BEEF-vdW on rescaled rev-vdW-DF2 geometries predicts that substitutional Mg at the Al site 2.2 Å below the Al/Rh-terminated RhAl(110) surface (remark: the same calculation in rev-vdW-DF2 missed its lab check on pure metals) has a substitution energy (Mg taken from solid Mg, Al returned to solid Al) of 0.92 eV and a segregation energy (from the like site 4.3 Å deep, negative if this site is favored) of 0.19 eV. r²SCAN+rVV10 predicts that polar orthorhombic (Pca21) Hf0.5Zr0.5O2 with Ti on 6.25% of the cation sites ((001) film, in-plane biaxial strain -3%, a single quasi-random Hf15Zr15Ti2O64 configuration) has a volume per cation site of 31.88 Å³, a mean polar displacement of the anions from their fluorite sites of 0.314 Å and a mean in-plane stress (positive if tensile) of -15.4 GPa.